Calculated properties

Formula, System, Functional, Remark, Thermochemical threshold energy at 0 K [eV]
gas-phase dissociative ionization e⁻ + SiEt3Cl → SiEt3 + Cl⁺ + 2 e⁻, -, B2GP-PLYP-D3(BJ)//ωB97X-D3(BJ), not checked against measurements, 17.91
gas-phase DEA channel TiO(OH)₂ + e⁻ → TiO(OH)⁻ + OH, -, B2GP-PLYP-D3(BJ)//ωB97X-D3(BJ), not checked against measurements; a ground state's spin is unsure, 4.34
the gas-phase dissociative ionization e⁻ + Si(NH2)3 → Si(NH2)2⁺ + NH2 + 2 e⁻, -, B2GP-PLYP-D3(BJ)//ωB97X-D3(BJ), not checked against measurements, 10.54
"dissociative (e,2e) reaction of gas-phase GeH(OH)₂ leading to neutral Ge(OH)₂ and the H⁺ ion", -, CCSD(T)//ωB97X-D3(BJ), not checked against measurements, 14.66
dissociative attachment process e + CF₃CF₂CHF₂ → F + CF₃CF₂CHF⁻ in the gas phase, "parent molecule: 1,1,1,2,2,3,3-heptafluoropropane", PBE0-D3(BJ)//ωB97X-D3(BJ), not checked against measurements, 3.28
gas-phase negative ion formation via e⁻ + WH₂Cl₃ → WHCl₃ + H⁻, -, r2SCAN-D4//ωB97X-D3(BJ), not checked against measurements; a structure keeps a stray imaginary mode, 1.54
NH₂⁻ formation from HfCl(NH₂)₃ by gas-phase DEA with loss of neutral HfCl(NH₂)₂, -, CCSD(T)//ωB97X-D3(BJ), not checked against measurements, 3.87
gas-phase dissociative electron attachment e⁻ + guan → (CH3)2NCNCH(CH3)2⁻ + NiPr, "parent molecule: the neutral radical of the N,N'-diisopropyl-2-dimethylamidoguanidinato ligand", PBE0-D3(BJ)//ωB97X-D3(BJ), not checked against measurements, 2.44
gas-phase dissociative ionization e⁻ + GeH2Et2 → GeH2Et + C2H5⁺ + 2 e⁻, -, r2SCAN-D4//ωB97X-D3(BJ), not checked against measurements, 11.18
gas-phase dissociative electron attachment e⁻ + SiH3(OiPr) → SiH2(OiPr)⁻ + H, -, r2SCAN-D4//ωB97X-D3(BJ), not checked against measurements, 2.56
the gas-phase dissociative ionization e⁻ + Fe(C2H4)(CO)3 → Fe(CO)3 + C2H4⁺ + 2 e⁻, -, B2GP-PLYP-D3(BJ)//ωB97X-D3(BJ), not checked against measurements; a ground state's spin is unsure; spin-contaminated, 11.12
dissociative attachment process e + SiHClI → Cl + SiHI⁻ in the gas phase, -, CCSD(T)//ωB97X-D3(BJ), not checked against measurements, 1.77
the gas-phase dissociative ionization e⁻ + ZnMe(SMe) → ZnMe + SMe⁺ + 2 e⁻, -, B2GP-PLYP-D3(BJ)//ωB97X-D3(BJ), not checked against measurements, 12.48
gas-phase dissociative ionization e⁻ + Mo(iPrCp)H → MoH + iPrCp⁺ (rearranged) + 2 e⁻, -, B2GP-PLYP-D3(BJ)//ωB97X-D3(BJ), not checked against measurements; a ground state's spin is unsure, 10.38
"dissociative (e,2e) reaction of gas-phase SiFI leading to neutral SiF and the I⁺ ion", -, CCSD(T)//ωB97X-D3(BJ), not checked against measurements, 13.28
Cl⁺ + Co + 2e⁻ channel in the electron ionization of gas-phase CoCl, -, r2SCAN-D4//ωB97X-D3(BJ), not checked against measurements; the double hybrid and the other functionals disagree, 16.98